Calculated properties

crystal; space group; system; method; result
Th2Mn2Co15; R-3m; double counting: fixed, bands: r2scan, kelvin: 300; r²SCAN+DMFT at 300 K with a fixed double counting; proportion of states on the magnetic ions at the poorer edge of the DMFT band gap, defined as 0 if the gap is absent or set by a broad band 0.00 %
cubic NaSr4B3N6; No. 229; -; r²SCAN; B0 79 GPa